DFT results

At the PBEsol level, the (100) surface of RhGe (space group Pnma) (11.4 Å film) shows a density of states within about 0.2 eV of the Fermi level of 0.578 states/eV per atom.

At the r²SCAN level, TiNbSi₄ (100) (space group Pmma) (7.1 Å thick) shows a density of states within about 0.2 eV of the Fermi level of 0.419 states/eV per atom.

At the PBE level, MoAl₂ (010) (space group Cmmm) (18.2 Å thick) shows a density of states within about 0.2 eV of the Fermi level of 0.824 states/eV per atom.

At the PBEsol level, CoB (100) (space group Pnma) (5.1 Å thick) (remark: doubtful) shows a density of states within about 0.2 eV of the Fermi level of 0.744 states/eV per atom.

At the PBEsol level, AgCuAl₂ (110) (space group Pmmm) (10.2 Å thick) shows a density of states within about 0.2 eV of the Fermi level of 0.374 states/eV per atom.

At the LDA level, a (111) film of NbZn₃ (thickness ~9 Å, Ir replacing the outermost Zn atoms) shows a density of states within about 0.2 eV of the Fermi level of 0.703 states/eV per atom.

At the PBE level, CePtSi₂ (space group Cmcm) (remark: doubtful) shows a density of states within about 0.2 eV of the Fermi level of 1.305 states/eV per atom.

At the PBE level, TiNbRu₂ (110) (space group P4/mmm) (6.5 Å thick) (remark: doubtful) shows a density of states within about 0.2 eV of the Fermi level of 0.768 states/eV per atom.

According to LDA, TiAl (11-20) (space group P-6m2) (7.2 Å thick) has a density of states within about 0.2 eV of the Fermi level of 0.979 states/eV per atom.

According to rev-vdW-DF2, a sheet of WTe₂ (space group Pmn2₁) (3 ML) has a density of states within about 0.2 eV of the Fermi level of 0.201 states/eV per atom.

At the PBEsol level, TiIrSi (010) (space group Pnma) (5.8 Å thick) shows a density of states within about 0.2 eV of the Fermi level of 0.799 states/eV per atom.

According to vdW-DF2, a sheet of AlIn₃Sb₂Bi₂ (space group Fmm2) (layer number N = 1) has a density of states within about 0.2 eV of the Fermi level of 0.389 states/eV per atom.

At the PBEsol level, TiNbC₂ (10-10) (space group R-3m) (4.5 Å thick) shows a density of states within about 0.2 eV of the Fermi level of 0.720 states/eV per atom.

At the PBE+D3(BJ) level, a sheet of MoReS₄ (space group C2/m) (layer number N = 1) shows a density of states within about 0.2 eV of the Fermi level of 0.505 states/eV per atom.

According to r²SCAN, Ni₃Sn (100) (space group Pmmn) (6.4 Å thick) (remark: doubtful) has a density of states within about 0.2 eV of the Fermi level of 1.154 states/eV per atom.

At the PBE level, HfZr₂TiN₂ (010) (space group Amm2) (3.8 Å thick) shows a density of states within about 0.2 eV of the Fermi level of 0.975 states/eV per atom.

According to PBE, a (110) film of NiAl (film thickness ~14 Å) has a density of states within about 0.2 eV of the Fermi level of 0.515 states/eV per atom.

At the optB88-vdW level, TiMoN (110) (space group I4₁md) (5.9 Å thick) shows a density of states within about 0.2 eV of the Fermi level of 0.986 states/eV per atom.

According to r²SCAN, the (100) surface of SiC (space group Pmma) (4.5 Å film) has a density of states within about 0.2 eV of the Fermi level of 0.440 states/eV per atom.

At the PBEsol level, the (11-20) surface of W2MoTaN4 (space group P3m1) (5.8 Å film) shows a density of states within about 0.2 eV of the Fermi level of 0.529 states/eV per atom.

At the PBEsol level, ZrTiSi₄ (010) (space group P2₁/m) (7.3 Å thick) shows a density of states within about 0.2 eV of the Fermi level of 0.449 states/eV per atom.

According to PBE, HfTi₄N₅ (001) (space group I4/m) (4.3 Å thick) has a density of states within about 0.2 eV of the Fermi level of 0.512 states/eV per atom.

At the PBE level, CdO (001) (space group Fm-3m) (7.1 Å thick) shows a density of states within about 0.2 eV of the Fermi level of 0.059 states/eV per atom.

At the LDA level, a (0001) film of AuAg₃ (thickness ~10 Å, Mg replacing the outermost Ag atoms) (remark: doubtful) shows a density of states within about 0.2 eV of the Fermi level of 0.301 states/eV per atom.